First-principles data

La-doped wurtzite AlN with La on 33.3% of cation sites, stress-free, one quasi-random Al32La16N48 cell
functional: HSE06 hybrid DFT
remark: the same calculation in r2SCAN+rVV10 missed its lab check
high-frequency relative permittivity ε_∞ perpendicular to c: 5.59
high-frequency dielectric constant parallel to the c axis: 5.59

wurtzite Al0.75Sc0.25N doped with Zr (6.25% of cation sites), charge-compensated by cation vacancies (2.08% of cation sites), (0001) film at +2% biaxial strain, one quasi-random Al32Sc12Zr3N48 cell
functional: r2SCAN+rVV10
remark: this method missed its lab check
high-frequency relative permittivity ε_∞ perpendicular to c: 5.08
high-frequency dielectric constant parallel to the c axis: 5.41

Sc-doped wurtzite GaN with Sc on 16.7% of cation sites, (0001) film at +3% biaxial strain, one quasi-random Ga40Sc8N48 cell
functional: GGA-PBEsol
remark: the same calculation in r2SCAN+rVV10 missed its lab check
high-frequency relative permittivity ε_∞ perpendicular to c: 6.30
high-frequency dielectric constant parallel to the c axis: 6.40

wurtzite GaN co-doped with Zn (25% of cation sites) and Mo (8.33% of cation sites), stress-free, one quasi-random Ga32Zn12Mo4N48 cell
functional: HSE06 hybrid DFT
remark: the same calculation in r2SCAN+rVV10 missed its lab check
high-frequency relative permittivity ε_∞ perpendicular to c: 5.87
high-frequency dielectric constant parallel to the c axis: 6.06